Computed values

[r2SCAN+rVV10] Y-doped, O-deficient tetragonal HfO2 (P42/nmc) with Y on 6.25% of cation sites and compensating vacancies on 1.56% of O sites, polar-phase (111) in-plane lattice, ε∥ = +2%, this phase in its lowest-energy epitaxial orientation, single quasirandom Hf30Y2O63 supercell (remark: the tetragonal cell is distorted, and is tetragonal only on average): mean Bader charge of Y = 2.26 e, mean Bader charge of Hf = 2.73 e, mean Bader charge of O = -1.37 e
[r2SCAN+rVV10] (Y, P) co-doped monoclinic HfO2 (P21/c) with 9.38% Y and 9.38% P on the cation sites, σ = 0, single SQS configuration, Hf26Y3P3O64: mean Bader charge of Y = 2.24 e, mean Bader charge of Hf = 2.72 e, mean Bader charge of P = 3.87 e, mean Bader charge of O = -1.39 e